Task: estimate the DFT-r2SCAN result for an In atom (neighbours O at 2.09, 2.18, 2.19, 2.34, 2.34 and 2.40 Å; nearest metal Ga at 2.99 Å; 5.04 Å from the defect) at an O vacancy (charge +1; the missing O was bonded to 2 In and 1 Zn; nearest metals In at 2.1 Å, Zn at 2.5 Å, In at 2.5 Å, Ga at 3.1 Å and Ga at 3.6 Å) in a-InGaZnO4 at a low density of 4.75 g/cm³ (remark: not checked against measurements; a learned potential made the glass; this method's Ga and In couplings were 30 to 70% too small in two measured radicals; the isotropic part lacks core polarization; this form is never the stable one in HSE06).
Answer: isotropic hyperfine parameter a for In-115 259 MHz, principal hyperfine parameter Aii of ¹¹⁵In (smallest in magnitude) 251 MHz, A_mid(¹¹⁵In) (hyperfine principal value of intermediate magnitude) 252 MHz and principal value of A(¹¹⁵In) with the largest magnitude 273 MHz